DFT results

| formula | functional | remark | adsorption energy (in its physisorption well on the way in, negative if bound) [eV] | adsorption energy (in its physisorption well on the way out, negative if bound) [eV] |
|---|---|---|---|---|
| single NO molecule on freestanding graphene with a pore formed by removing one six-carbon ring and substituting O for the 6 edge atoms | HSE06-D3(BJ) on r2SCAN+rVV10 geometries | r2SCAN+rVV10 missed its lab check on the few such cases measured | -0.088 | -0.090 |